Simulation summary

Compound  Symmetry  Case  Theory  Longest distance from Ta to its first shell of neighbours [Å]  Mean transverse strain [%]
Ta2O5  Pmm2  +1% uniaxial strain along [001]  r²SCAN  2.362  -0.361